DFT results

With r2SCAN-D4//PBE0-D3(BJ), we obtain for the gas-phase reaction GeMe2(OMe)2 → GeMe2(OMe) + OMe (remark: not checked against measurements) a bond dissociation enthalpy at 298 K of 365.1 kJ/mol.